Computed values

r²SCAN+rVV10 gives Tl4HgCl6 in P4/mnc an energy above hull of 0.0 meV/atom, a cohesive energy of 2.77 eV/atom, a density of 6.69 g/cm³ and a formation energy with spin-orbit coupling of -1.064 eV/atom. r²SCAN gives FrGdO2 in P63/mmc a hole mass (in the ab plane) of 5.1 m_e and a hole mass (along c) of 1.3 m_e.